Compound & System & Functional & Remark & r(O-Si) [angstrom] & Substrate–adsorbate bond distance d(O–Hf) [angstrom] \\
\hline
a-SiO2 with CH3 bonded to surface Si at 4.1 groups/nm² & surface O atom (bonded to Si, and to Hf of the adsorbate; 1.0 Å below the adsorbate-free surface's top heavy atom) beside reacted Hf(OiPr)4 (split into C9H21HfO3 (on O) and C3H7O (on Si)), adsorbate coverage of 0.34 per nm² & r2SCAN+rVV10 & one small patch, and a learned potential made the glass; other products may be lower & 1.59 & 2.00 \\